GGA-PBEsol run on La2NiSn4 [Amm2], (110) face, film thickness 4.8 Å finished: E_surf = 1.04 J m-2
GGA-PBEsol run on Sr2Ag2Ga [C2/c] finished: calculated band gap = 0.00 eV
r²SCAN run on RuCo4Cu9 [P-6m2], Ag_Cu (site 4 of 5), 3.7% Ag doping finished: DOS near EF (about ±0.4 eV) = 0.585 states/eV per atom, DOS spin polarization near EF = -33.59 %, total magnetization of the cell = 23.69 μB, maximum site-projected spin moment = 1.944 μB
GGA-PBEsol run on La4CSe3 [P2/c], (010) face, film thickness 8.4 Å finished: DOS near EF (about ±0.2 eV) = 0.439 states/eV per atom
PBEsol+D3(BJ) run on Cd2Hg2S3Te [Pm], Ga_Hg (next to 3 S and 1 Te), 1/8 substitution (remark: doubtful: it includes the strain energy of another functional's geometry) finished: substitution energy = 0.07 eV
r²SCAN run on Zr6NO [R32], S_O, 1/4 substitution (remark: doubtful: a label or description may not fit the structure that was computed) finished: substitution energy = 2.69 eV
r2SCAN+SOC run on CuSbTe [P2_13], Br_Te, 1/8 substitution finished: DOS near EF (about ±0.4 eV) = 0.516 states/eV per atom
rev-vdW-DF2 run on ordered Ba0.5Ca0.5S [P6_3/mmc], Na_Ca, 1/8 substitution (remark: doubtful: it includes the strain energy of another functional's geometry) finished: substitution energy = 3.73 eV
r²SCAN run on AuAl [Pnma], (100) face, film thickness 9.3 Å finished: mean nearest-neighbour distance = 2.539 Å, separation of the film's two opposite outermost atomic planes = 7.893 Å, shortest interatomic distance d_min = 2.504 Å
r²SCAN run on Nb4Mn3Fe [Pmmm], Va_Nb× (next to 8 Mn), supercell size: 32 atoms (remark: doubtful) finished: average nearest-neighbor outward relaxation at the defect site = 0.056 Å, largest host-atom relaxation distance = 0.120 Å
GGA-PBEsol run on Ni6SiS2 [I4mm], (100) face, film thickness 6.9 Å finished: E_surf = 1.39 J m-2
SG4 run on Zr4NbC5 [R-3m], Va_C× (site 2 of 3), supercell size: 30 atoms finished: DOS near EF (about ±0.4 eV) = 0.255 states/eV per atom
HSE06 run on RbCl2 [I4/mmm], Se_Cl (6-fold site), 1/20 substitution finished: calculated largest energy gap near the Fermi level = 1.589 eV, total magnetization of the cell = 1 μB, maximum site-projected spin moment = 0.521 μB
r²SCAN run on BaIrSnGe [P4/nmm], (100) face, film thickness 6.3 Å finished: E_vac − EF = 2.80 eV
HSE06 run on HfTiCu3 [P4/nmm], (100) surface, 6.3 Å film (remark: doubtful: the k-mesh, or the interpolation on it, may be too coarse) finished: E_vac − EF = 3.71 eV
r²SCAN run on LiNbO3-type MgTiO3, H_O, 1/24 substitution finished: total magnetization of the cell = 1 μB, maximum site-projected spin moment = 0.529 μB
PET-OMat-S+D3(BJ) (machine-learned potential) run on CsRbAgP [Ama2] finished: ΔEf = -0.30 eV atom⁻¹
optB88-vdW run on La4Ni3Sb8 [Fmm2], Cd_Sb (site 3 of 3), 1/16 substitution finished: DOS near EF (about ±0.4 eV) = 0.570 states/eV per atom
r2SCAN+D3(BJ) run on Ti3Se2 [I4/mmm], Cl_Se, 1/10 substitution finished: DOS near EF (about ±0.4 eV) = 0.534 states/eV per atom
LDA run on Mo2W2Pd7Pt [Pmm2] (remark: doubtful: it includes the strain energy of another functional's geometry) finished: E_mix (ref. MoWPt4 and MoWPd4, both Pmmn) = -6.010 meV/atom
r²SCAN run on Co2ZrSi2 [I4/mmm], Pd_Co, 1/10 substitution finished: DOS near EF (about ±0.4 eV) = 0.515 states/eV per atom
r²SCAN run on Ca3GaN [Pm-3m], neutral N vacancy, 35-atom cell finished: average nearest-neighbor outward relaxation at the defect site = 0.180 Å, largest host-atom relaxation distance = 0.180 Å
r²SCAN run on Ta2N [P-31m], F substituting for N (site 1 of 2), 1 in 9 finished: DOS near EF (about ±0.4 eV) = 0.426 states/eV per atom
r²SCAN run on MgLaAg2 [P6_3/mmc], (10-10) face, film thickness 8.3 Å finished: mean nearest-neighbour distance = 2.904 Å, separation of the film's two opposite outermost atomic planes = 6.552 Å, shortest interatomic distance d_min = 2.791 Å